DFT results

According to DFT-PBEsol, the (110) surface of GaGe<sub>2</sub>Bi [I-42d] (t<sub>film</sub> = 6.4 Å) has a surface energy σ of 0.6 J/m2.

At the hybrid DFT (HSE06) level, Sc<sub>2</sub>Hf<sub>3</sub>ZrAl<sub>6</sub> [Imm2] (remark: doubtful: it includes the strain energy of another functional's geometry) shows a ΔE<sub>mix</sub> vs. Imma ScZr<sub>2</sub>Al<sub>3</sub> and Imma ScHf<sub>2</sub>Al<sub>3</sub> of 2.498 meV atom⁻¹.